Calculated properties

compound; system; theory; avg. NN distance rNN [Å]; thickness t measured between outermost atomic centres [Å]; shortest bond length from Mo to its first coordination sphere [Å]; longest Mo bond length in the first coordination shell [Å]
MoO6W; 2D slab, isotropic in-plane strain of -1.5%; PBE; 1.796; 6.631; 1.674; 1.674